Simulation summary

| compound | case | functional | remark | result |
|---|---|---|---|---|
| amorphous SiO2 with 4.1 OH per nm² | reaction O-H* + Ru(acac)3 → O-Ru(acac)2* + Hacac (Ru(acac)3 = tris(acetylacetonato)ruthenium) at a full inhibitor layer of bis(dimethylamino)dimethylsilane (bound by SiMe2(NMe2)2 + H* → SiC4H12N* + C2H7N; 2.1 per nm²), less one molecule per cell,, 1.45 nm² cell, gas at 10 Pa | transition-state theory on r²SCAN+rVV10 | not checked against measurements; one patch of a glass that a learned potential made; the reference layer relaxed to a lower form; the slab has a lower form; with estimated vibrations | log10 of the site-normalized net reaction rate in s⁻¹ at 150 °C, with competing channels neglected -8.6; log10 of the site-normalized net reaction rate in s⁻¹ at 250 °C, with competing channels neglected -7.2; log10 of the site-normalized net reaction rate in s⁻¹ at 350 °C, with competing channels neglected -6.5 |
| CHCHCHC* → CHCHC* + CH* on Ir(111) | - | harmonic transition-state theory on r²SCAN+rVV10//rev-vdW-DF2 | the same calculation in rev-vdW-DF2 missed its lab check on barriers | log10 of the forward rate coefficient in s⁻¹ at 200 °C 4.0; log10 of the forward rate coefficient in s⁻¹ at 300 °C 5.7; log10 of the forward rate coefficient in s⁻¹ at 400 °C 6.8; log10(k_rev/s⁻¹) at 300 °C, per site at unit coverages 2.2 |
| bare Cu(111) | reaction SiMe3(NMe2) → C5H14NSi* + H* (by C-H scission; SiMe3(NMe2) = (dimethylamino)trimethylsilane), 0.88 nm² cell | rev-vdW-DF2//r²SCAN+rVV10 | r2SCAN+rVV10 missed its lab check on barriers | activation barrier from the adsorbed state 0.87 eV; transition-state level, with the zero of energy at the separated reactants 0.21 eV |
| atomic F adsorbed on bare wurtzite ZnO(10-10) | coverage 0.75 per nm² | r²SCAN+rVV10 | a self-trapped state could be lower; the gap nearly closes, so it's sensitive to the cell and method | Bader charge on the adsorbate (net, positive for electron loss) -0.76 e; vacuum level shift ΔE_vac due to adsorption 0.39 eV; size of the Hirshfeld-partitioned spin moment on the adsorbed species 0.00 μ_B |
| the gas-phase reaction AsEt3 + H2O → AsEt2(OH) + C2H6 | - | transition-state theory on r²SCAN-D4//PBE0-D3(BJ) | not checked against measurements; the barrier from the reactants' complex may be much higher | lg(k′/s⁻¹) at 200 °C and 100 Pa coreactant partial pressure, pseudo-first-order -23.4; lg(k′/s⁻¹) at 300 °C and 100 Pa coreactant partial pressure, pseudo-first-order -18.8; lg(k′/s⁻¹) at 400 °C and 100 Pa coreactant partial pressure, pseudo-first-order -15.5 |
| low-density amorphous InGaZnO4 (5.53 g/cm³) | O atom (bonded to 1 In, 1 Ga and 2 Zn; 3.28 Å from the defect) at an O vacancy holding one H (charge -1; as H on metal; the missing O was bonded to 2 In and 1 Zn; nearest metals Zn at 1.7 Å, In at 1.7 Å, In at 2.3 Å, Zn at 3.2 Å and In at 3.3 Å) | LAK on r²SCAN geometries | such values missed their lab check; a learned potential made the glass; metals trap two of the electrons, and in HSE06 such forms are almost never as stable as charge +1 | C_Q(¹⁷O) 2.09 MHz |
| amorphous In-Ga-Zn-O (In:Ga:Zn = 2:1:1) | O atom (bonded to 1 Ga and 3 Zn; 3.74 Å from the defect) at interstitial H (charge -1; as a hydroxyl; nearest metals Ga at 2.4 Å, Ga at 2.7 Å, In at 2.7 Å, Ga at 2.8 Å and Ga at 3.1 Å) | HSE06 on r²SCAN geometries | such values missed their lab check; a learned potential made the glass; the structure isn't a minimum in HSE06; it may ionize in a larger cell; metals trap two of the electrons, and in HSE06 such forms are almost never as stable as charge +1 | C_Q(¹⁷O) -2.97 MHz |
| splitting of Si2Cl6* into 2 SiCl3* on the silicon-terminated (210) plane of TiSi (b the shortest axis, a the longest) | - | harmonic transition-state theory on rev-vdW-DF2 | this method missed its lab check on barriers; DFT didn't follow the whole path | log10 of the forward rate coefficient in s⁻¹ at 200 °C 8.9; log10 of the forward rate coefficient in s⁻¹ at 300 °C 9.6; log10 of the forward rate coefficient in s⁻¹ at 400 °C 10.1; log10(k_rev/s⁻¹) at 300 °C, per site at unit coverages -10.5; log10 of the reactive sticking coefficient at 300 °C -0.1 |
| the reaction SiH2I2* → SiHI2* + H* on Ni/Si-terminated NiSi(111) precovered with 2.6 Si per nm² | 1.16 nm² cell | optB88-vdW//rev-vdW-DF2 | not checked against measurements | surface reaction energy ΔE, each adsorbate in its own cell -0.70 eV |
| a-Ga-Zn-O (cation ratio Ga:Zn = 1:1) | O atom (neighbours Ga at 1.84 Å (which has 3 O), Ga at 1.98 Å (5 O), Zn at 1.98 Å (4 O); 2.78 Å from the defect) at an O vacancy holding one H (charge 0; as H on metal; the missing O was bonded to 2 Ga and 1 Zn; nearest metals Ga at 1.6 Å, Ga at 2.0 Å, Zn at 2.2 Å, Ga at 3.3 Å and Ga at 3.5 Å) | r2SCAN | a learned potential made the glass; it may ionize in a larger cell; this form is never the stable one in HSE06 | s-like net spin within the atom's PAW radius 0.008 electrons; p spin population ρp inside the atom's PAW sphere 0.060 electrons |
| amorphous MoO3 with 4.1 OH per nm² (a model of molybdenum's native oxide) | reaction O-H* + HfI4 → O-HfI3* + HI, 1.46 nm² cell | r²SCAN+rVV10 | one patch of a glass that a learned potential made | dTS(H–I) of the bond formed in the reaction 1.78 angstrom; dTS(Hf–O) of the bond formed in the reaction 2.17 angstrom; O–H separation at the saddle point for the bond that breaks 1.37 angstrom; Hf–I separation at the saddle point for the bond that breaks 3.12 angstrom; lower bound on ν_imag of the transition state 638 cm⁻¹; zero-point vibrational energy (ZPVE) correction to the transition-state energy vs separated reactants -0.16 eV |
| SiPh(OMe)3 adsorbed on β-Si3N4(0001) with 6.0 F and 6.0 NH per nm² | molecular adsorbate, areal density 0.67 nm⁻² | r²SCAN+rVV10 | - | substrate deformation energy E_def,sub 0.04 eV; deformation energy of the adsorbate 0.05 eV; interaction energy between the distorted adsorbate and distorted surface -0.90 eV; adsorption energy contribution from nonlocal vdW correlation -0.48 eV |
| H atom loss from gaseous PbH2 to form PbH | - | r²SCAN-D4//ωB97X-D3(BJ) | not checked against measurements | D_0 2.12 eV |
| EtNH2 adsorbed on bare RuAl(110) | molecular adsorbate, areal density 1.00 nm⁻² | vdW-DF2 | - | length of the shortest adsorbate-to-surface N-Ru bond 2.36 angstrom |
| a free-standing (101) film of 4 cation layers cut from anatase (I41/amd) TiO2 | bare | HSE06 on r²SCAN+rVV10 geometries | not checked against measurements | surface energy per unit area (mean of both faces) 0.59 J/m2; magnitude of the vacuum-level step across the film 0.00 eV |
| bare ruthenium(0001) | bis(ethylcyclopentadienyl)ruthenium adsorbed on a full inhibitor layer of 3-hexyne (bound by hexyne → C6H9* + ½ H2; 3.2 per nm²), surface cell area 1.57 nm², p = 10 Pa | transition-state theory on optB88-vdW//r²SCAN+rVV10 | not checked against measurements; with estimated vibrations | log₁₀ of the equilibrium fractional surface coverage of the undissociated molecule at 250 °C, reactions excluded -6.3 |